Computed values

AgSbSn<sub>2</sub> (P4/mmm) | r²SCAN | density: 7.913 g cm⁻³ | mean nearest-neighbour (NN) spacing: 3.121 Å | a-axis length: 3.292 Å | lattice parameter c: 9.041 Å | mean distance d<sub>avg</sub> of the 12 nearest atoms from the Sb site: 3.389 Å
ordered LiIn<sub>0.5</sub>Ga<sub>0.5</sub>Se<sub>0.5</sub>Te<sub>1.5</sub> (P1), pressurized to 6 GPa | PBEsol (remark: without LO-TO splitting) | maximum zone-center phonon frequency (no LO-TO splitting): 385 cm-1
ordered Cd<sub>0.25</sub>Hg<sub>0.25</sub>Zn<sub>0.5</sub>S (R3m) | r2SCAN+D3(BJ)-ATM | m<sub>h</sub>* (harmonic average over directions): 0.417 m₀
scheelite-type ScVO4 (I41/a) | optB88-vdW (remark: doubtful: it includes the strain energy of another functional's geometry) | ΔH<sub>f</sub>: -3.15 eV atom⁻¹
NiAs-type AlP (P63/mmc), at 2 GPa | HSE06 (remark: without LO-TO splitting) | maximum zone-center phonon frequency (no LO-TO splitting): 471 cm-1
InGa<sub>3</sub>AsBi<sub>3</sub> (Amm2) | GAM | atomic volume: 35.2 Å3/atom
BaGeP (P-6m2) | r²SCAN | density: 4.915 g cm⁻³ | mean nearest-neighbour (NN) spacing: 2.874 Å | a-axis length: 4.434 Å | lattice parameter c: 4.781 Å | mean distance d<sub>avg</sub> of the 3 nearest atoms from the P site: 2.560 Å
B<sub>4</sub>As<sub>3</sub>N (P-43m) | r²SCAN | BN–BAs mixing energy (F-43m endmembers as reference): 480.0 meV/atom
ordered Si<sub>1.5</sub>Ge<sub>0.5</sub>C (Cm) | PET-MAD-S 1.6 (machine-learned potential) | atomic volume: 14.0 Å3/atom
tantala (Pmmn), biaxial ε<sub>∥</sub> = +0.8%, (100) plane | DD-r2SCANH | theoretical band gap: 4.69 eV; vs measured: unstrained Ta2O5 (phase not stated): band gap 3.9 eV
Cs<sub>2</sub>HgS<sub>2</sub> (I4/mmm) | PET-OMat-S (machine-learned potential) (remark: without LO-TO splitting) | maximum zone-center phonon frequency (no LO-TO splitting): 358 cm-1
Y2AgSi (Amm2) | r²SCAN | a-axis length: 4.248 Å | unit-cell parameter b: 4.113 Å | lattice parameter c: 10.90 Å | density: 5.469 g cm⁻³ | mean nearest-neighbour (NN) spacing: 2.875 Å